Calculated properties

With PBEsol ΔSCF on r²SCAN+rVV10 geometries, we obtain for a C atom (in CH3; bonded to 3 H, and to 3 Cu of the surface; one of 2 alike) of the adsorbed product of the step AlMe2* → AlMe* + Me* (earlier: AlMe3 monomer dissociates at its bond to Me) on clean (111) surface of copper (adsorbed at an areal density of 1.14/nm²) (remark: not checked against measurements; the product may have lower forms) a core-level C 1s binding-energy shift (relative to C bonded to 3 H and Al in gaseous AlMe3, after adding the adsorbate-free surface's work function) of -0.78 eV. Calculations on a C atom (in C5H10O2; bonded to 3 H and C; one of 3 alike) of reacted tBuCOOH (turned into C6H13O2 (with CH3 from the slab, on Si)) on α-cristobalite SiO2(101) slab terminated by 2.4 Me3SiO and 2.4 OH groups per nm² of surface (adsorbed at an areal density of 0.61/nm²) with r²SCAN ΔSCF on r²SCAN+rVV10 geometries (remark: not checked against measurements; one of several forms of this termination; other products may be lower) yield a core-level C 1s binding-energy shift (relative to C bonded to 3 H and C in gaseous tBuCOOH, a mean over 3 such atoms) of -0.75 eV, an initial-state part of the C 1s shift (relative to C bonded to 3 H and C in gaseous tBuCOOH, a mean over 3 such atoms) of -0.05 eV and a final-state (screening) part of the C 1s shift (relative to C bonded to 3 H and C in gaseous tBuCOOH, a mean over 3 such atoms) of -0.70 eV. Calculations on a C atom (bonded to H, N and C; one of 2 alike) of intact adsorbed pyridine on hydroxyl-covered α-Al2O3(1-102) bearing 4.1 bridging and 4.1 terminal OH per nm² (adsorbed at an areal density of 0.82/nm²) with r²SCAN ΔSCF on r²SCAN+rVV10 geometries (remark: not checked against measurements) yield a core-level C 1s binding-energy shift (relative to C bonded to H, N and C in gaseous pyridine) of -0.63 eV, an initial-state part of the C 1s shift (relative to C bonded to H, N and C in gaseous pyridine) of 0.47 eV and a final-state (screening) part of the C 1s shift (relative to C bonded to H, N and C in gaseous pyridine) of -1.10 eV. Calculations on a C atom (in C4H12NSi; bonded to 3 H and C; one of 2 alike) of the adsorbed product of the step Ge-H* + SiH2(NEt2)2 → Ge-SiH2(NEt2)* + HNEt2 on Ge(100)-(2×1):H with H–Ge–Ge–H dimers (adsorbed at an areal density of 0.78/nm²) with r²SCAN ΔSCF on r²SCAN+rVV10 geometries (remark: not checked against measurements; the product may have lower forms) yield a core-level C 1s binding-energy shift (relative to C bonded to 3 H and C in gaseous SiH2(NEt2)2) of -0.70 eV, an initial-state part of the C 1s shift (relative to C bonded to 3 H and C in gaseous SiH2(NEt2)2) of 0.42 eV and a final-state (screening) part of the C 1s shift (relative to C bonded to 3 H and C in gaseous SiH2(NEt2)2) of -1.12 eV.